DFT results

PET-OMat-S (machine-learned potential) run on N1 P3 Sc4 [Pm3̄m] (remark: doubtful: the cell and its end members may not have kept one structure) finished: enthalpy of mixing ΔH_mix from the Fm3̄m end members ScN and ScP = 257.9 meV/atom
HSE06 run on N1 P1 Sc2 [P4/mmm] (remark: doubtful: it includes the strain energy of another functional's geometry) finished: enthalpy of mixing ΔH_mix from the Fm3̄m end members ScN and ScP = 442.0 meV/atom